Simulation summary

Mo4S6TeSe (P1) | optB88-vdW (remark: doubtful: it includes the strain energy of another functional's geometry) | energy of mixing from Mo2S3Te and Mo2S3Se in the Cm structure: 0.342 meV/atom